First-principles data

1. NiSi2 [Fm-3m], W on Ni's site: DFT (r2SCAN) (remark: not checked against measurements; the real crystal may never be dilute in its defects; may not be converged with the cell's size) formation energy relative to the most stable W site in the extreme Ni-rich limit, where a native defect has zero formation energy 0.39 eV